Calculated properties

At the DFT (r2SCAN) level, Ba8Ni (I-4m2) shows a cell volume per atom of 59.7 Å³/atom.
At the r²SCAN+rVV10 level, PaSb5Th3 (P63/mcm) shows a cell volume per atom of 28.0 Å³/atom.
At the DFT (r2SCAN) level, KNaS (Pnma) shows a cell volume per atom of 24.9 Å³/atom.
According to DFT (r2SCAN), Be5Co3Ni2 (P4/mmm) has a cell volume per atom of 8.6 Å³/atom.